DFT results

Task: estimate the r²SCAN result for Ni_Ti at the Ti3SiC2(0001)/4H-SiC(0001) interface (3.05×10¹⁴ per cm²) (remark: an idealized interface; this method failed its lab check on Si and Ge).
Answer: energy difference ΔE for Ti-site substitution in the first Ti3SiC2 atomic layer, measured from the main interface site 0.00 eV and relative energy (Ti site in bulk-like Ti3SiC2 vs. main interface site) -0.19 eV

Task: estimate the r2SCAN+rVV10 with HSE06 band edges result for a PdTe(10-10) [P6_3/mmc]/CdCN2(01-12) [R-3m] stack (remark: this method failed a lab check: a barrier's change between two metals on one substrate).
Answer: n-type Schottky barrier 2.92 eV and p-type Schottky barrier 0.67 eV

Task: estimate the r2SCAN+rVV10 with HSE06 band edges result for HfO2(001) [P4_2/nmc]/InGaP2(001) [P-4m2] [zincblende (100)].
Answer: valence band lineup (film measured from the substrate) -4.18 eV and conduction band lineup (film measured from the substrate) 0.34 eV

Task: estimate the r2SCAN with HSE06's opening result for amorphous SiO2/largely crystalline HfO2 with an oxide layer of 75% Rb and 25% Ga (remark: a learned potential made the glass).
Answer: theoretical Eg(slab) 4.183 eV

Q: What does r2SCAN+rVV10 give for V2AlC(0001) [P6_3/mmc]/AlInN2(100) [Pmc2_1] [wurtzite (11-20)]?
A: The shortest interatomic distance across the interface is 1.87 Å and the interface dipole potential is 1.66 eV.

Q: What does r2SCAN+rVV10 give for CuAlS2(110) [I-42d]/Ag2ZnSnS4(001) [I-42m]?
A: The ideal work of separation is 0.37 J/m2, the shortest interatomic distance across the interface is 2.33 Å and the interface dipole potential is 0.21 eV.

Task: estimate the dielectric-dependent PBE0 result for amorphous Hf2Ta2O9 on GaN (remark: a learned potential made the glass).
Answer: theoretical energy gap of the insulator 5.876 eV

Task: estimate the r2SCAN+rVV10 with HSE06 band edges result for a CuTe(001) [Pmmn]/La2SiO5(10-1) [P2_1/c] stack (remark: this method failed a lab check: a barrier's change between two metals on one substrate).
Answer: n-type Schottky barrier 3.84 eV and p-type Schottky barrier 2.40 eV

Q: What does r2SCAN+rVV10 with HSE06 band edges give for a Ta2C(10-10) [P-3m1]/RuSi(100) [P2_13] stack (remark: this method failed a lab check: a barrier's change between two metals on one substrate)?
A: The n-type Schottky barrier is 0.43 eV and the p-type Schottky barrier is 0.27 eV.

Q: What does r2SCAN with HSE06 band edges give for a Cr/InGaP2(110) Schottky contact (remark: this method failed a lab check: a barrier's change between two contacts on one III–V crystal; this method failed a lab check: a barrier's change between two nitrides or other such compounds on Si or Ge)?
A: The n-type Schottky barrier is 0.73 eV and the p-type Schottky barrier is 1.00 eV.

Task: estimate the HSE06 result for F as an interstitial at the interface of C54-TiSi2(111) on Si(001) (1.12×10¹⁴ per cm²) (remark: another sort of site lies lower; an idealized interface; the same calculation in r2SCAN failed its lab check).
Answer: E(impurity at interface) − E(impurity in bulk Si) -2.02 eV, E_interface − E_bulk(C54-TiSi2) of the dopant -3.46 eV, ΔE(Si → C54-TiSi2) for the dopant, bulk to bulk 1.44 eV and ΔSBH for electrons (doped − undoped) 0.03 eV

Q: What does r2SCAN+rVV10 give for Pmmn Cu3Sn(100) on R-3m Sr3P2O8(0001) (remark: this method failed a lab check: work of separation)?
A: The ideal work of separation is 0.54 J/m2.

Task: estimate the r2SCAN+rVV10 with HSE06 band edges result for R-3m Ba3P2O8(0001) on R-3c Ga2O3(01-12).
Answer: valence band lineup (film measured from the substrate) 0.52 eV and conduction band lineup (film measured from the substrate) 2.94 eV

Task: estimate the r2SCAN+rVV10 result for Fm-3m Pt(110) on C2/m In2Ge2O7(110) (remark: this method failed a lab check: work of separation).
Answer: ideal work of separation 1.64 J/m2

Task: estimate the r2SCAN+rVV10 result for Sn(100)/Nb2O5(111).
Answer: equilibrium interfacial distance d0 2.29 Å

Q: What does r²SCAN give for Sm on AlGaAs2(110)?
A: The interface energy per unit area is -2.88 J/m2.

Task: estimate the r2SCAN+rVV10 result for Ca(111) [Fm-3m]/ZnV2O6(201) [C2/m] (remark: this method failed a lab check: work of separation).
Answer: ideal work of separation 3.94 J/m2

Task: estimate the r2SCAN+rVV10 result for monolayer HfS2 on ZrSiTe.
Answer: unrelaxed interfacial cleavage energy 0.258 J/m2, monolayer–substrate separation 3.463 Å, contact work function 4.912 eV and VL shift on addition of the two-dimensional layer 0.263 eV

Task: estimate the r2SCAN+rVV10 result for the HfTe2/monolayer α-In2Se3 (octahedral In down) contact.
Answer: unrelaxed interfacial cleavage energy 0.284 J/m2, monolayer–substrate separation 3.302 Å, contact work function 4.893 eV and VL shift on addition of the two-dimensional layer -0.951 eV

Task: estimate the r2SCAN with HSE06 band edges result for the Tc3Mo/a-Al2O3 interface (remark: a learned potential made the glass; doubtful).
Answer: p-type Schottky barrier 4.207 eV

Q: What does r2SCAN+rVV10 give for FePt(001) [P4/mmm]/LaMg2(100) [Fd-3m]?
A: The ideal work of separation is 3.60 J/m2, the shortest interatomic distance across the interface is 2.58 Å and the work function of the film minus that of the substrate is 1.98 eV.

Q: What does r²SCAN give for a NbPd3/Ga2AsP(110) Schottky contact?
A: The interface energy per unit area is 0.63 J/m2.

Task: estimate the HSE06 result for Pt(001)/GaN(0001) interface with C on the N site (1.42×10¹⁴ per cm²) (remark: the cell has a built-in field; an idealized interface; the same calculation in r2SCAN failed its lab check on Si and Ge).
Answer: ΦBn 2.01 eV and p-type Schottky barrier height 1.19 eV

Q: What does HSE06 with r2SCAN's spin-orbit shift give for WTeS on WSe2?
A: The theoretical bandgap of the bottom layer is 1.720 eV and the theoretical bandgap of the top layer is 1.649 eV.